First-principles data

rhombohedral GaSe8Ti3V in R3m, no. 160 by r2SCAN → magnetization M 0.15 μ_B/atom
rhombohedral F12K2ScV3 in R-3m, no. 166 by r2SCAN+U → magnetization M 0.44 μ_B/atom
Rb3Mn2SnF9 in P-3m1 by r2SCAN+U → magnetization M 0.00 μ_B/atom
hexagonal Ce5CuSn3 in P6_3/mcm, no. 193 by r2SCAN → magnetization M 0.78 μ_B/atom
tetragonal Ir12Mn3Ni in P4/mmm, no. 123 by r2SCAN → magnetization M 0.01 μ_B/atom
hexagonal Al3CrGe2La3 in P-62m, no. 189 by r2SCAN → magnetization M 0.00 μ_B/atom
tetragonal CoNbRh2 in P4/mmm, no. 123 by r2SCAN → magnetization M 0.00 μ_B/atom
cubic AmO8Sr6 in Fm-3m, no. 225 by r2SCAN → magnetization M 0.33 μ_B/atom
hexagonal AuBi2Ti6 in P-62m, no. 189 by r2SCAN → magnetization M 0.00 μ_B/atom
monoclinic CrCu2K2Te4 in C2/m, no. 12 by r2SCAN+rVV10 → magnetization M 0.00 μ_B/atom
tetragonal Cu2Sc2Y in P4/mbm, no. 127 by r2SCAN → magnetization M 0.00 μ_B/atom
Ti8AlGe2 in C2/m by r2SCAN → magnetization M 0.00 μ_B/atom
monoclinic Au2GdO16S4 in C2/m, no. 12 by r2SCAN → magnetization M 0.35 μ_B/atom
orthorhombic CuPu2RbS4 in Cmcm, no. 63 by r2SCAN → magnetization M 0.00 μ_B/atom
CrFePd14 in P4/mmm by r2SCAN → magnetization M 0.21 μ_B/atom
rhombohedral CeK4Te8Y3 in R-3m, no. 166 by r2SCAN+rVV10 → magnetization M 0.06 μ_B/atom